First-principles data

Compound  Space group  Case  Functional  Remark  Result
Mo2Pd9Zn  P4/mmm, #123  -  r²SCAN + spin-orbit coupling  -  local orbital moment on Mo for spin quantisation along the a axis -0.033 Bohr magnetons
honeycomb Na2IrO3  -  193Ir Mössbauer spectrum  r²SCAN  -  nuclear quadrupole splitting of Ir -1.61 mm/s; electric field gradient Vzz at Ir -10.5 ×10²¹ V/m²; Ir-site field-gradient asymmetry parameter 0.09
SnBr2  Pnma, #62  -  r²SCAN+rVV10 and r²SCAN  -  effective mass of the electron polaron 1.8 m_e
ZnSnAsP  Cc, #9  -  r²SCAN  -  polaron effective mass mp* (holes) 0.30 m_e
AgZnAlF6  P-31c, #163  In dopant on a Zn site (In_Zn)  r²SCAN with HSE06 band edges  further charges may be stable  transition level (+1/-1) below Ec 1.40 eV
MgCd2PuO6  R3, #146  -  r²SCAN+U  -  computed Eg (with SOC) 1.89 eV
La6WO12  R-3  N on O's site, site 18f at 0.04 0.86 0.89, in the growth that favours it most  r²SCAN with HSE06 band edges  -  defect formation energy at mid-gap 1.42 eV
SrCaMn2O6  I-42m  -  r²SCAN + spin-orbit coupling  -  μ_orb of Mn (spins ∥ c) -0.015 Bohr magnetons; local orbital moment on Mn for spin quantisation along the a axis -0.016 Bohr magnetons